{"formula": "hydroxylated (111) surface of bixbyite-type Y2O3 with a bridging OH coverage of 3.1 nm⁻²", "case": "surface O atom (bonded to 2 Y, and to Si of the adsorbate; 0.2 Å above the adsorbate-free surface's top heavy atom) beside the adsorbed product of the step O-H* + SiH3(NiPr2) → O-SiH3* + HNiPr2, coverage 0.52 per nm²", "xc": "r2SCAN+rVV10", "remark": "the product may have lower forms", "shortest O–Y bond [Å]": 2.41, "length of the longest oxygen–yttrium bond [Å]": 2.48, "substrate–adsorbate bond distance d(O–Si) [Å]": 1.61}